An O atom (bonded to 2 Ga and 1 Zn; 2.49 Å from the defect) at interstitial H (charge -1; as H on metal; nearest metals Ga at 1.5 Å, Ga at 2.5 Å, Zn at 2.8 Å, Ga at 3.3 Å and Ga at 3.4 Å) in a-InGaZnO4 at a low density of 5.53 g/cm³ was studied in DFT (r2SCAN) (remark: such values missed their lab check; a learned potential made the glass; usually not the lowest form at this charge; includes a lasting rearrangement of the glass), where its ¹⁷O quadrupolar coupling constant C_Q equals 4.95 MHz and its EFG tensor asymmetry equals 0.76.